Simulation summary

1. ScTe₂ (Immm, orthorhombic): r2SCAN+rVV10 ΔH_f -1.15 eV/atom
2. In₆Ba₈O₁₇ (C2/m, monoclinic): r²SCAN ΔH_f -2.31 eV/atom